Calculated properties

formula & space group & method & density [g/cm³] & energy above competing phases [meV/atom] \\
\hline
V3CaO8 & P21/m, monoclinic & r2SCAN+U & 3.08 & 57 \\